First-principles data

r2SCAN run on V4C3S [P63/mmc] finished: d_NN(V–C) = 2.03 Å, d_NN(V–S) = 2.44 Å
r2SCAN run on PrBC [P212121] finished: number of electrons in occupied 5d states per Pr atom = 1.9, centroid of the occupied Pr 5d PDOS (E_F = 0) = -2.99 eV, number of electrons in occupied 2p states per B atom = 2.3, number of electrons in occupied 2p states per C atom = 3.3, centroid of the occupied C 2p PDOS (E_F = 0) = -4.31 eV
r2SCAN+rVV10 run on Rb2CuHCl6 [I4/mmm] finished: ΔE_f = -1.35 eV per atom
r2SCAN+rVV10 run on BaAgAuSb2 [P4/nmm] finished: average atomic basin volume of barium from Bader analysis = 27.3 Å³, average atomic basin volume of silver from Bader analysis = 22.4 Å³, average atomic basin volume of gold from Bader analysis = 26.4 Å³, average atomic basin volume of antimony from Bader analysis = 28.4 Å³
HSE06 run on PdSe6Cl2 [P21/c] finished: computed band gap = 1.92 eV
r2SCAN run on Sc4AuGeC2 [P-6m2] finished: d(log moment)/d(log volume) = 2.28, bulk modulus = 110 GPa
r2SCAN run on TaMo2 [I4/mmm] finished: tantalum electric field gradient (V_zz) = 0.95 ×10²¹ V/m², η_Q(Ta) = 0.00, Ta NQCC (absolute value) = 72.5 MHz, max. NQR freq. (Ta) = 15.5 MHz, molybdenum electric field gradient (V_zz) = 0.02 ×10²¹ V/m²
r2SCAN run on Ba2AuZn3 [Fmmm] finished: volume per atom = 28.0 Å^3/atom
r2SCAN run on MnNi4Pt [F-43m] finished: absolute local spin moment on Mn including SOC = 3.92 μB, absolute local spin moment on Ni including SOC = 0.68 μB, absolute local spin moment on Pt including SOC = 0.22 μB, total spin moment (SOC included) = 6.57 μB per formula unit
r2SCAN run on PrCoSi [P4/nmm] finished: average atomic basin volume of praseodymium from Bader analysis = 24.0 Å³, average atomic basin volume of cobalt from Bader analysis = 13.6 Å³, average atomic basin volume of silicon from Bader analysis = 20.8 Å³
r2SCAN run on YScAg2Ge2 [P3m1] finished: yttrium electric field gradient (V_zz) = -1.09 ×10²¹ V/m², η_Q(Y) = 0.00, scandium electric field gradient (V_zz) = -0.49 ×10²¹ V/m², η_Q(Sc) = 0.00, Sc NQCC (absolute value) = 2.63 MHz, max. NQR freq. (Sc) = 0.564 MHz
r2SCAN+rVV10 shifted to the HSE06 gap run on Tl2PbIn2Br6 [C2/m] finished: computed absorption onset relative to the band gap = 0.09 eV, lowest photon energy with direct absorption coefficient α_dir ≥ 10 μm⁻¹ = 3.29 eV, linear absorption coefficient (direct transitions, 589 nm) = 0.00 per μm, photovoltaic efficiency limit of a 0.5 μm film from direct optical transitions = 10.5 %